Relaxed structures from a DFT study of SiHMe3 adsorbed on a free monolayer of WS2

They can include metastable forms and reference structures, such as a clean host or a free molecule. Learned potentials proposed many of the starting structures, and made any amorphous part.

A slab (C3H10S32SiW16), relaxed in r2SCAN+rVV10 with the first atom held:
62
Lattice="12.6823 0 0 -6.3411 10.9832 0 0 0 24" pbc="T T F"
S 1.585 0.915 5
S 4.756 0.915 5.001
S 7.925 0.915 5
S 11.096 0.915 4.999
S 0 3.662 5
S 3.17 3.662 5.001
S 6.341 3.662 5.002
S 9.511 3.662 5
S -1.586 6.408 5.001
S 1.585 6.408 5.001
S 4.755 6.407 5.001
S 7.927 6.407 5.001
S -3.171 9.153 5.001
S 0 9.153 5.002
S 3.17 9.153 5
S 6.34 9.153 4.999
W -0.001 1.831 6.561
W 3.171 1.831 6.562
W 6.341 1.831 6.564
W 9.511 1.831 6.561
W -1.586 4.577 6.563
W 1.585 4.577 6.563
W 4.755 4.577 6.564
W 7.926 4.577 6.564
W -3.171 7.322 6.564
W 0 7.323 6.564
W 3.17 7.323 6.563
W 6.341 7.322 6.562
W -4.757 10.067 6.562
W -1.586 10.068 6.564
W 1.585 10.068 6.563
W 4.755 10.068 6.563
S 1.584 0.916 8.123
S 4.755 0.916 8.126
S 7.927 0.916 8.125
S 11.095 0.917 8.122
S -0.001 3.662 8.125
S 3.17 3.661 8.126
S 6.341 3.661 8.126
S 9.512 3.66 8.126
S -1.586 6.407 8.126
S 1.585 6.407 8.126
S 4.756 6.408 8.126
S 7.925 6.408 8.126
S -3.171 9.153 8.126
S 0 9.153 8.126
S 3.171 9.153 8.126
S 6.34 9.151 8.123
H 0.038 1.813 10.645
H 4.834 10.141 10.69
H -4.786 10.164 10.668
C -0.476 1.547 11.572
H 11.224 2.026 11.554
H 7.344 8.789 11.624
C -5.272 9.879 11.604
Si 5.724 10.675 11.765
H 0.093 1.981 12.399
H -4.617 10.19 12.423
C 4.958 10.251 13.418
H 4.852 9.171 13.54
H 3.966 10.696 13.52
H 5.575 10.62 14.24

A slab (C3H10S32SiW16), relaxed in r2SCAN+rVV10 with the first atom held:
62
Lattice="12.6823 0 0 -6.3411 10.9832 0 0 0 24" pbc="T T F"
S 1.585 0.915 5
S 4.757 0.915 5.001
S 7.927 0.915 5.001
S 11.098 0.916 5
S 0 3.66 5
S 3.171 3.661 4.999
S 6.342 3.66 5.001
S 9.512 3.66 5.002
S -1.585 6.406 5.001
S 1.585 6.407 5
S 4.756 6.406 5
S 7.927 6.406 5.001
S -3.17 9.152 5.001
S 0 9.152 5.001
S 3.17 9.152 5
S 6.341 9.152 4.999
W 0 1.83 6.565
W 3.172 1.831 6.561
W 6.342 1.83 6.564
W 9.512 1.83 6.563
W -1.584 4.575 6.563
W 1.585 4.576 6.561
W 4.756 4.576 6.562
W 7.927 4.576 6.564
W -3.17 7.321 6.564
W 0 7.322 6.564
W 3.171 7.322 6.562
W 6.342 7.321 6.562
W -4.756 10.066 6.561
W -1.585 10.068 6.563
W 1.585 10.068 6.563
W 4.756 10.068 6.561
S 1.587 0.914 8.12
S 4.756 0.915 8.126
S 7.927 0.915 8.126
S 11.097 0.913 8.126
S 0.001 3.661 8.126
S 3.171 3.662 8.124
S 6.341 3.661 8.126
S 9.513 3.66 8.126
S -1.585 6.406 8.126
S 1.586 6.406 8.125
S 4.756 6.406 8.125
S 7.926 6.407 8.126
S -3.171 9.152 8.126
S 0 9.152 8.126
S 3.172 9.152 8.125
S 6.34 9.152 8.124
H 0.001 1.793 10.631
H 3.07 1.836 10.708
H -4.755 10.151 10.702
C 2.542 2.139 11.615
H 2.452 3.228 11.598
H 6.427 9.935 11.604
C -5.285 10.437 11.613
Si 0.869 1.311 11.745
H 3.172 1.871 12.468
H -4.717 10.046 12.462
H 11.739 1.304 13.444
C 0.042 1.767 13.36
H -0.09 2.847 13.445
H 0.64 1.436 14.213

A slab (C3H10S32SiW16), relaxed in r2SCAN+rVV10 with the first atom held:
62
Lattice="12.6823 0 0 -6.3411 10.9832 0 0 0 24" pbc="T T F"
S 1.585 0.915 5
S 4.755 0.915 5.001
S 7.925 0.915 4.999
S 11.097 0.915 4.999
S 0 3.66 5
S 3.17 3.66 5.002
S 6.34 3.66 5.001
S 9.511 3.66 4.999
S -1.586 6.406 5
S 1.585 6.405 5.001
S 4.755 6.405 5.001
S 7.926 6.406 5
S -3.171 9.151 5
S -0.001 9.152 4.999
S 3.17 9.151 4.999
S 6.34 9.152 4.999
W -0.001 1.829 6.562
W 3.17 1.829 6.564
W 6.341 1.829 6.563
W 9.511 1.829 6.56
W -1.586 4.574 6.562
W 1.584 4.575 6.564
W 4.756 4.575 6.564
W 7.926 4.574 6.562
W -3.171 7.321 6.563
W 0 7.322 6.562
W 3.17 7.321 6.563
W 6.34 7.322 6.562
W -4.757 10.067 6.561
W -1.585 10.067 6.562
W 1.585 10.067 6.561
W 4.755 10.067 6.56
S 1.584 0.913 8.125
S 4.756 0.913 8.126
S 7.927 0.914 8.124
S 11.096 0.914 8.124
S -0.002 3.66 8.126
S 3.17 3.66 8.126
S 6.342 3.66 8.126
S 9.511 3.657 8.123
S -1.585 6.404 8.123
S 1.584 6.407 8.126
S 4.756 6.407 8.126
S 7.924 6.405 8.123
S -3.171 9.154 8.123
S 0.001 9.153 8.124
S 3.17 9.153 8.124
S 6.338 9.153 8.123
H 9.478 5.502 10.581
H -4.715 8.24 10.592
H -1.593 8.182 10.591
C 9.467 5.531 11.674
C -1.615 8.149 11.683
C -4.682 8.227 11.684
H -2.352 4.962 12.027
H 8.565 5.014 12.008
H -0.716 7.624 12.015
H 7.077 7.761 12.037
H -1.554 9.178 12.045
H -4.678 9.264 12.026
Si -3.17 7.3 12.283
H -3.17 7.294 13.775

The free adsorbate (C3H10Si), relaxed in r2SCAN+rVV10:
14
C3H10Si
Si 0.002 -0.002 0.497
H 0.008 -0.006 1.988
C 0.079 1.769 -0.102
H -0.763 2.355 0.272
H 0.049 1.807 -1.194
H 0.998 2.261 0.221
C -1.572 -0.815 -0.104
H -2.457 -0.272 0.233
H -1.654 -1.843 0.256
H -1.597 -0.844 -1.196
C 1.491 -0.953 -0.116
H 1.463 -1.995 0.207
H 1.528 -0.947 -1.209
H 2.423 -0.516 0.248
